ordered SrMg0.5Zn0.5(110) slab in Fm-3m, film thickness 11.2 Å | DFT (PBEsol) | surface energy per unit area 0.5 J/m²
TaMoO4 in I41md, (100) surface, 10.3 Å film | DFT (r2SCAN) | surface energy per unit area 1.4 J/m²
InAl3PAs3 in R3m, (11-20) surface, 6.1 Å film | PET-OMAD-S (machine-learned potential) | surface energy per unit area 0.8 J/m²
Fe2CoNi3 in Cmmm, (010) surface, 15.7 Å film | MACE-MPA-0 (machine-learned potential) | surface energy per unit area 2.6 J/m²
intermetallic Pt2Au(110) slab in I4/mmm, film thickness 4.0 Å | MACE-MPA-0 (machine-learned potential) | surface energy per unit area 1.5 J/m²
BrHOSr(010) slab in C2/m, film thickness 8.5 Å | MACE-MPA-0+D3(BJ) (machine-learned potential) | surface energy per unit area 0.6 J/m²
Y2TeSe in P63/mmc, (11-20) surface, 10.2 Å film | optPBE-vdW (remark: doubtful: it includes the strain energy of another functional's geometry) | surface energy per unit area 1.0 J/m²
Au4Cu5Zn in C2/m, (010) surface, 7.7 Å film | hybrid DFT (HSE06) (remark: doubtful: it includes the strain energy of another functional's geometry) | surface energy per unit area 1.2 J/m²